According to HSE, CaHg2F6 in I4/mmm has a calculated Eg (direct) of 3.81 eV.
According to HSE, KTlF4 in P4/mmm has a calculated Eg (direct) of 4.09 eV.
According to HSE, BaPbSi2O6 in P21 has a calculated Eg (direct) of 4.88 eV.
According to HSE, calcium amide in I41/amd has a calculated Eg (direct) of 4.38 eV.